According to r2SCAN meta-GGA, AuCuPdSn in Ama2 has a R at 589 nm of 54.33 %, a refractive index at 589 nm of 2.326, an Im(ñ) at 589 nm of 3.051 and an Im(ñ) at 193 nm of 1.928.